Within HSE06, CuSnB2O6 (P-1) is found to have a calculated minimum direct band gap of 4.10 eV and a calculated band gap with SOC of 4.05 eV. spinel Ni2GeO4 was studied in HSE06, where its calculated minimum direct band gap equals 3.91 eV. Pb3I4Br2 (R-3m) was studied in HSE06, where its calculated minimum direct band gap equals 2.94 eV, its calculated band gap with SOC equals 2.12 eV and its calculated minimum direct band gap with spin-orbit coupling equals 2.12 eV. Pb2GeI6 (R-3m) was studied in HSE06, where its calculated minimum direct band gap equals 2.43 eV, its calculated band gap with SOC equals 2.13 eV and its calculated minimum direct band gap with spin-orbit coupling equals 2.13 eV.